Computed values

Al5CoSc3 (Amm2) was studied in r2SCAN meta-GGA, where its field gradient Vzz (Co) equals 2.32 ×10²¹ V/m², its field gradient's asymmetry (Co) equals 0.60, its quadrupole coupling size (Co) equals 23.5 MHz and its highest NQR line (Co) equals 4.85 MHz.

Within r2SCAN meta-GGA, La2TeF4 (R-3m) is found to have a field gradient Vzz (La) of 4.97 ×10²¹ V/m², a field gradient's asymmetry (La) of 0.00, a quadrupole coupling size (La) of 24.8 MHz, a highest NQR line (La) of 5.30 MHz, a field gradient Vzz (Te) of 3.10 ×10²¹ V/m² and a field gradient's asymmetry (Te) of 0.00.

Pd9Te4 (P21/c) was studied in r2SCAN meta-GGA, where its bulk modulus equals 108 GPa.

Pd7Ca (Fm-3m) was studied in r2SCAN meta-GGA, where its states at the Fermi level equals 1.44 per eV per atom.